Crystal & Symmetry & Theory & Result \\
\hline
monoclinic Pd6Au2In & C2/m & r2SCAN meta-GGA & total DOS at the Fermi energy calculated with SOC 0.60 per eV per atom \\
high-pressure clinoenstatite (MgSiO3) & - & r2SCAN meta-GGA & elastic constant C46 21.4 GPa \\
La8CoAl2 & C2/m & r2SCAN meta-GGA & 5d orbital population per La atom (occupied states) 2.3; centre of gravity of the occupied La 5d states with respect to the Fermi energy -1.32 eV; 4f orbital population per La atom (occupied states) 0.2; centre of gravity of the occupied La 4f states with respect to the Fermi energy -0.97 eV; 3d orbital population per Co atom (occupied states) 7.9; centre of gravity of the occupied Co 3d states with respect to the Fermi energy -1.75 eV \\
Fe2Sn13 & P-1 & r2SCAN meta-GGA & volume 26.7 Å³ per atom \\